Calculated properties

PBE0@PBE predicts that ordered Hg0.5Zn0.5S [Cm, #8] (-1.5% biaxial strain parallel to (010)) has a theoretical bandgap of 2.2 eV. HSE06@PBE gives a two-dimensional crystal of Bi2Te2O a theoretical bandgap of 1.4 eV. HSE03 gives AgLiGeS3 [P2_1, #4] a theoretical bandgap of 2.4 eV. DFT-LDA predicts that B11 CuTi (external pressure of 4 GPa) has a theoretical bandgap of 0.0 eV. HSE06@PBE gives a sheet of BiSbS3 (+1.5% uniaxial strain in its plane, at right angles to a shortest lattice vector) a theoretical bandgap of 1.3 eV. DFT (PBEsol) gives AgCl [P6_3mc, #186] a theoretical bandgap of 1.0 eV. As measured, AgCl (Fm-3m) has a band gap of 3.2 eV (indirect). DFT (PBE) predicts that HfTi3N4 [C2/m] (-1% biaxial strain in the (100) plane) has a theoretical bandgap of 0.0 eV. SCAN gives HfGeO4 [P-4m2, #115] a theoretical bandgap of 1.7 eV. B3LYP gives AlGaInP3 [P3m1, #156] a theoretical bandgap of 2.4 eV. PBE+D3(BJ) gives Hg2Cd5SeTe6 [Imm2, #44] (remark: doubtful: the gap is so narrow that the bands may be crossed or inverted) a theoretical bandgap of 0.1 eV. HSE06@PBE gives ZnCdMg6O8 [P2/m, #10] (+0.5% biaxial strain parallel to (010)) a theoretical bandgap of 4.3 eV. DFT-LDA predicts that ordered In0.75Al0.25N [Pm, #6] (uniaxial ε_[100] = +2%, ε_⊥ = 0) has a theoretical bandgap of 0.3 eV.